Calculations on LaAl3Te6 (I222) with r2SCAN+rVV10 yield a mass density of 4.96 g/cm^3, an E_compound − E_competing phases of 19 meV/atom and a cohesive energy per atom of 3.89 eV atom⁻¹.
Calculations on Pd3RhSe4 (P2/m) with r²SCAN (remark: the magnetic order is undecided) yield a highest magnetic moment on any atom of 0.29 Bohr magnetons, a magnetic polarization J of 0.03 T and a magnitude of the spin polarisation P at the Fermi energy of 4 %.
Calculations on ZnIn2P2Te (Imm2) with r2SCAN+rVV10 yield a formation enthalpy of -0.41 eV atom⁻¹.
Calculations on Mn2VS4 (C2/m) with r2SCAN+rVV10 yield a mass density of 3.93 g/cm^3, an E_compound − E_competing phases of 18 meV/atom, a cohesive energy per atom of 4.53 eV atom⁻¹ and a total density of states (TDOS) at EF of 0.19 per eV per atom.